At the r2SCAN+rVV10 level, wurtzite ZnO with Na on 25% of the cation sites and B on 25% of the cation sites (stress-free, one quasi-random Zn24Na12B12O48 cell) shows an average Born dynamical charge of O transverse to the c axis of -1.84 e and a Z*33(O), mean, with axis 3 along c of -1.81 e.